Simulation summary

With HSE06 hybrid DFT, we obtain for Cd3TeO6 in P21/c a computed energy band gap of 2.44 eV. With r2SCAN meta-GGA, we obtain for tetragonal Al5Co2Ta in I4/mmm a K0 of 162 GPa. Calculations on the (11-20) face of trigonal Zr6O in P-31m with r2SCAN meta-GGA yield an E_surf of 1.87 J/m2. With G0W0@r2SCAN, we obtain for rhombohedral GaZnPS in R3m a computed G₀W₀ quasiparticle band gap of 3.02 eV. Calculations on tetragonal GaIn2Sc3 in P4/mmm with r2SCAN meta-GGA yield a K0 of 75 GPa. With r2SCAN meta-GGA, we obtain for the (101) face of tetragonal TaNaN2 in I-42d an E_surf of 1.86 J/m2. Calculations on the (10-2) face of monoclinic CoFeSi2 in P21 with r2SCAN meta-GGA yield a work function φ of 4.74 eV. Calculations on BN in P63/mmc with r2SCAN+rVV10 yield a minimum energy separation to the next conduction band for states near the CBM of 1.89 eV, a lightest principal electron mass of 0.42 m₀, an effective electron mass mn* in the direction of largest mass of 0.81 m₀, an energy separation between the CBM and the opposite-spin conduction band edge of 0.00 eV, an energy separation to the next conduction band at the CBM of 2.15 eV and a minimum energy spacing between the highest and second-highest valence bands near the band edge of 0.63 eV. Calculations on trigonal KCs2Sb2Cl9 in P-3m1 with r2SCAN+rVV10 yield a computed energy band gap of 2.46 eV. With r2SCAN meta-GGA, we obtain for the (10-10) face of hexagonal Hg3Th in P63/mmc a r²SCAN adsorption energy E_ads of molecularly adsorbed NH3 of -0.84 eV. Calculations on trigonal yttrium oxyselenide in P-3m1 with optB86b-vdW yield a computed energy band gap of 2.13 eV. With r2SCAN meta-GGA, we obtain for the (210) surface of MoCoB2 in Pnma (no spin) an E_surf of 2.69 J/m2. Calculations on orthorhombic ScSbO4 in Cmmm with derived from HSE06, and from the study of doping limits (r2SCAN, against HSE06's band edges) yield a width of the Fermi-level window between the doping limits of 1.87 eV. Calculations on hexagonal GaNb4C2 in P63/mmc with r2SCAN meta-GGA yield a magnetic moment of 0.00 Bohr magnetons per atom. With HSE06 (on a learned potential's structures, which DFT didn't relax again where its forces were small, with any size correction from that potential's own relaxations, and in HSE06's lattice), we obtain for Mn2Mo3O8 in P63mc a HSE06-calculated migration energy Em of Cu_i along the easiest route of 0.694 eV. With r2SCAN+rVV10, we obtain for the (0001) face of hexagonal perovskite Nb4Ba5O15 an electron affinity at the semilocal level of 2.04 eV and a semi-local DFT ionization potential (IP) of 5.24 eV. With r2SCAN+rVV10, we obtain for wurtzite-stannite copper zinc germanium sulfide in Pmn21 a cell volume per atom of 18.3 Å³/atom. Calculations on orthorhombic MnHf48Mg15N16 in Fmm2 with r2SCAN meta-GGA (remark: the magnetic order is undecided) yield a maximum on-site magnetic moment of 3.74 μB, a magnetization of 0.00 T, an unsigned degree of spin polarisation at EF of 0.00 % and an energy gain of the FM state over the most stable alternative spin configuration of -2 meV per magnetic atom. In experiments on TiO (phase not stated), the density is 4.95 g/cm³ (298 K) and the cohesive energy is 6.44 eV per atom. Calculations on hexagonal titanium monoxide in P-62m with r2SCAN meta-GGA yield a volumetric mass density of 5.17 g cm⁻³, an energy above the convex hull of competing phases of -70 meV/atom, an E_coh per atom of 6.57 eV per atom and a N(EF) of 0.09 per eV per atom. In the lab, ZrO2 (phase not stated) shows a band gap of 5.8 eV (gate oxide). With G0W0@r2SCAN, we obtain for polar orthorhombic zirconia a computed G₀W₀ quasiparticle band gap of 5.82 eV. With r2SCAN meta-GGA, we obtain for the (20-21) face of hexagonal Al3Ca2Si in P6/mmm a work function φ of 3.93 eV. Calculations on B2 ScZn in Pm-3m with r2SCAN meta-GGA yield a K0 of 83 GPa. With r2SCAN meta-GGA, we obtain for Y3Au3Bi4 in I-43d a volumetric mass density of 10.87 g cm⁻³, an energy above the convex hull of competing phases of 4 meV/atom and an E_coh per atom of 3.92 eV per atom. With r2SCAN meta-GGA, we obtain for the (11-2) surface of YPt8P2 in C2/m a work function φ of 5.01 eV.